Simulation summary

hexagonal K₃Nb₃O₆(BO₃)₂ (P6̄2m, No. 189)
functional: HSE
computed direct band gap: 3.56 eV
computed Eg (with SOC): 3.46 eV

triclinic C₂₈H₄₆Mn (P1̄, No. 2)
functional: HSE
computed direct band gap: 3.30 eV

MgBrCl (C2/m)
functional: HSE
computed direct band gap: 6.05 eV
computed Eg (with SOC): 5.88 eV
computed Eg^dir (with SOC): 5.88 eV

triclinic Lu₂Te₅O₁₃ (P1̄, No. 2)
functional: HSE
computed direct band gap: 4.31 eV
computed Eg (with SOC): 4.12 eV
computed Eg^dir (with SOC): 4.25 eV

C13H9NO6 (P-1)
functional: HSE
computed direct band gap: 3.01 eV
computed Eg (with SOC): 2.99 eV

Sr3As14 (P21/c)
functional: HSE
computed direct band gap: 1.74 eV
computed Eg (with SOC): 1.63 eV

K2Cu3CoF12 (P-1)
functional: HSE
computed direct band gap: 1.32 eV

monoclinic LiZn₂V₃O₈ (C2/c, No. 15)
functional: HSE
computed direct band gap: 2.15 eV

trigonal Ba₃YbNb₂O₉ (P3̄m1, No. 164)
functional: HSE
computed direct band gap: 0.53 eV

orthorhombic CsLa₂AgS₄ (Cmcm, No. 63)
functional: HSE
computed direct band gap: 2.38 eV
computed Eg (with SOC): 2.35 eV

BaMgPF (P4/nmm)
functional: HSE
computed direct band gap: 2.46 eV
computed Eg (with SOC): 2.43 eV

triclinic HgAl₂Te₃Se (P1, No. 1)
functional: r²SCAN+rVV10
computed direct band gap: 1.58 eV
computed Eg (with SOC): 1.34 eV

monoclinic Ba₂AcMoO₆ (P2₁/c, No. 14)
functional: HSE
computed direct band gap: 1.38 eV

orthorhombic K₄EuP₂S₈ (Ibam, No. 72)
functional: r²SCAN+rVV10
computed direct band gap: 0.83 eV

trigonal AcUZrO₆ (P3̄1c, No. 163)
functional: HSE
computed direct band gap: 3.81 eV

monoclinic KH₂PO₄ (P2/c, No. 13)
functional: HSE
computed direct band gap: 6.79 eV
computed Eg (with SOC): 6.79 eV
observed: KH2PO4 (I-42d): band gap 6.95 eV (298 K), band gap 7.0 eV (298 K)